Simulation summary

* Nb4AuCd (010) surface in Cmmm: r2SCAN γ_surf 1.6 J m-2
* body-centered cubic Nb (110) surface: r2SCAN γ_surf 2.2 J m-2; vs measured: Nb (Im-3m): mean surface energy = 2.1 J/m² (high temperature, printed temperature unit doubtful)
* Ta3GaC2 (10-12) surface in P-3m1: r2SCAN γ_surf 1.6 J m-2
* Ta3Nb3Au2 (10-11) surface in R32: r2SCAN γ_surf 2.4 J m-2